At the DFT (PBEsol) level, a neutral vacancy on the tantalum sublattice (V_{Ta}) (site 1 of 3) in monoclinic MoW₃Ta₃ (space group Cm, no. 8) (28-atom cell, from the pure elements) shows a formation energy E_f of 3.76 eV.

According to OFR2, a manganese-on-nickel substitution (Mn_{Ni}) (next to 6 Te) in trigonal Ni₂SbTe₃ (space group P3̄m1, no. 164) (1 in 12) has a mean density of states in a window of roughly ±0.4 eV centred on E_F of 0.509 states/eV per atom, a spin polarization near E_F of 4.19 %, a M_tot per cell of 3.846 μ_B and a largest atomic spin magnetic moment of 3.710 μ_B.

According to r2SCAN+rVV10, Hf2FePdSb2 (space group I-42d) has a m_e* of 0.90 m0.

According to DFT (PBEsol), a (001) slab of orthorhombic Al₈RhIr₂ (space group Immm, no. 71) (5.7 Å film) has a calculated band gap E_g of 0.00 eV.

According to SevenNet-l3i5 (machine-learned potential), tetragonal Al₃CuNi₂ (space group P4/mmm, no. 123) has a wavenumber of the lowest-lying optical phonon at the Brillouin zone centre (negative if imaginary) of 105.7 cm⁻¹.

At the HISS level, rhombohedral ZnMg₅ (space group R32, no. 155) shows a mean density of states in a window of roughly ±0.2 eV centred on E_F of 0.286 states/eV per atom.

At the DFT (r2SCAN) level, Fe2SiGe (space group P21) shows a D_calc of 7.536 g/cm^3, a mean nearest-neighbour distance of 2.302 Å, a mean separation ⟨d⟩ between silicon and its 13 closest neighbors of 2.604 Å and a mean separation ⟨d⟩ between germanium and its 13 closest neighbors of 2.615 Å.

At the PET-OMat-S+D3(BJ) (machine-learned potential) level, a zinc-on-cadmium substitution (Zn_{Cd}) in monoclinic CdCu₂SiS₂Se₂ (space group C2, no. 5) (1 in 4) shows a substitution energy of -0.12 eV.

At the DFT (LDA) level, Bi substituting for Si (next to 1 Co, 7 Sc and 1 Si) in Sc2CoSi2 (space group C2/m) (25% Bi) shows a mean density of states in a window of roughly ±0.4 eV centred on E_F of 0.672 states/eV per atom.

According to DFT (r2SCAN), a (101̄0) slab of hexagonal Mn₃Ti₂Si (space group P6₃/mmc, no. 194) (4.1 Å film) (remark: doubtful) has a mean density of states in a window of roughly ±0.2 eV centred on E_F of 0.708 states/eV per atom, a spin polarization near E_F of -27.56 % and a largest atomic spin magnetic moment of 3.817 μ_B.

According to rev-vdW-DF2, a neutral vacancy on the selenium sublattice (V_{Se}) (site 1 of 2) in trigonal Cd₅MgSe₂Te₄ (space group P3m1, no. 156) (36-atom cell, from the pure elements) (remark: doubtful: it includes the strain energy of another functional's geometry) has a formation energy E_f of 2.62 eV.

According to rVV10, monoclinic In₂Sb₄Se₄Te₅ (space group Cm, no. 8) has a heat of formation of -0.21 eV atom⁻¹.

According to HISS, a (100) slab of tetragonal MnW₄ (space group I4/m, no. 87) (3.4 Å film) has a mean density of states in a window of roughly ±0.2 eV centred on E_F of 0.624 states/eV per atom, a spin polarization near E_F of -29.03 % and a largest atomic spin magnetic moment of 4.267 μ_B.

At the DFT (PBEsol) level, a neutral vacancy on the zirconium sublattice (v_{Zr}) in tetragonal Ru₅V₄Zr (space group P4/mmm, no. 123) (40-atom cell, from the pure elements) shows a formation energy E_f of 3.15 eV.

According to DFT (LDA), a gallium-on-arsenic substitution (Ga_{As}) in rhombohedral Sc₂AsO (space group R3̄m, no. 166) (1 in 7) has a mean density of states in a window of roughly ±0.4 eV centred on E_F of 0.470 states/eV per atom.

According to DFT (PBEsol), a (112̄0) slab of rhombohedral dizirconium carbide (space group R3̄m, no. 166) (6.6 Å film) has a mean density of states in a window of roughly ±0.2 eV centred on E_F of 1.058 states/eV per atom.

At the PET-OMat-S+D3(BJ) (machine-learned potential) level, monoclinic AlGaS₂Se (space group Cm, no. 8) shows a volume per atom of 22.3 A^3/atom.

At the DFT (LDA) level, Hf substituting for Y (6-fold site) in Y3InN2 (space group P63/mmc) (1 in 18) (remark: doubtful) shows a mean density of states in a window of roughly ±0.4 eV centred on E_F of 0.427 states/eV per atom.

At the evGW@r2SCAN level, cubic Ag₃NaS₂ (space group Fd3̄m, no. 227) shows a calculated widest band gap in the vicinity of the Fermi level of 1.806 eV and a calculated E_gap (HOMO-LUMO) of 1.806 eV.

At the r2SCAN+rVV10 level, neutral antisite cobalt on the zirconium sublattice (Co_{Zr}) (next to 8 Co and 6 Zr) in tetragonal ZnCo₂Zr₃ (space group P4/mmm, no. 123) (24-atom cell, from the pure elements) (remark: doubtful: the cells may be in different spin or electronic states, so their differences needn't come from the stated change) shows a formation energy E_f of -1.26 eV.

According to DFT (PBEsol), a selenium-on-tellurium substitution (Se_{Te}) in orthorhombic Zn₄S₃Te (space group Amm2, no. 38) (1 in 4) has a substitution energy of -0.95 eV.

According to hybrid DFT (HSE06), a neutral vacancy on the manganese sublattice (V_{Mn}) in monoclinic NiMnNa₂O₄ (space group P2/m, no. 10) (32-atom cell, from the pure elements) (remark: doubtful: it includes the strain energy of another functional's geometry) has a formation energy E_f of 7.89 eV.

At the DFT (PBEsol) level, an indium-on-germanium substitution (In_{Ge}) (next to 1 C) in monoclinic SnGe₄C (space group Cm, no. 8) (12.5% In) shows a mean density of states in a window of roughly ±0.4 eV centred on E_F of 0.227 states/eV per atom.

At the DFT (PBEsol) level, a (101) slab of tetragonal Rh₂IrTi₃ (space group P4/mmm, no. 123) (8.4 Å film) shows a surface energy of 2.48 J/m2.

According to DFT (LDA), a (101̄0) slab of trigonal MnBa₃Sb₂O₆ (space group P3̄m1, no. 164) (15.0 Å film) has a magnetic moment per atom of 0.34 Bohr magnetons per atom.

According to TASK, W3Se5S (space group Cm) has a calculated band gap E_g of 1.34 eV.

At the WC level, a (112̄0) slab of trigonal AlInPSb (space group P3m1, no. 156) (8.5 Å film) shows an ionization potential of 5.17 eV.

According to WC, the neutral nitrogen self-interstitial (Nᵢ) in monoclinic Ti₂Zr₃Hf₃N₈ (space group Cm, no. 8) (48-atom cell) has a mean density of states in a window of roughly ±0.4 eV centred on E_F of 0.331 states/eV per atom.

According to SG4, a (100) slab of tetragonal Al₄Nb₂La (space group I4/mmm, no. 139) (3.5 Å film) has a work function of 4.27 eV.

At the B1WC level, orthorhombic HgCu₂GeS₂Se₂ (space group Fmm2, no. 42) shows a calculated widest band gap in the vicinity of the Fermi level of 0.813 eV and a calculated E_gap (HOMO-LUMO) of 0.813 eV.

At the DFT (r2SCAN) level, a rhenium-on-zinc substitution (Re_{Zn}) (site 2 of 4) in 8H-zinc sulphide (space group P6₃mc, no. 186) (1 in 24) shows a unit-cell parameter a of 3.803 Å, a c of 25.00 Å, an average nearest-neighbor distance at the 4-coordinate dopant site of 2.318 Å and a relative change in mean atomic volume of 0.038 %.

According to DFT (r2SCAN), tetragonal Al₄InAg₃Ba₂ (space group P4̄m2, no. 115) has a unit-cell parameter a of 4.628 Å and a c of 11.32 Å.